Simulation summary

When a Si atom (bonded to 4 O at 1.60 to 1.64 Å; 6.1 Å from the defect's centre; 3.5 Å into the amorphous SiO2 from the other interface) at interstitial H (charge +1; 3.1 Å into the amorphous SiO2 from the interface) in a stack of nitrided SiO2 on 4H-SiC(11-20) is calculated with PBEsol ΔSCF on HSE06 geometries (remark: atoms' shifts narrowly missed their lab check; one small model of the interface; the frozen core made Si's shifts 12% too large in test molecules), the E_B(Si 2p, with defect) − E_B(Si 2p, same atom without defect) is 0.44 eV, the Si 2p initial-state shift referenced to the same atom without the defect is 0.46 eV and the final-state contribution to the Si 2p core-level shift relative to the same atom without the defect is -0.02 eV.